Simulation summary

Crystal & Case & Functional & Remark & Principal ²⁹Si hyperfine value (smallest in size) [MHz] & Principal ²⁹Si hyperfine value (middle in size) [MHz] & Principal ²⁹Si hyperfine value (largest in size) [MHz] \\
\hline
Si & substitutional gold atom next to a substitutional nitrogen atom, charge +1, spin 1/2, about C1 symmetry, nucleus: Si with 4 Si at 2.35 to 2.36 Å, 3.76 Å from the atom with the most spin & hybrid DFT (HSE06) & the isotropic part lacks core polarization & -11.8 & -12.5 & -26.5 \\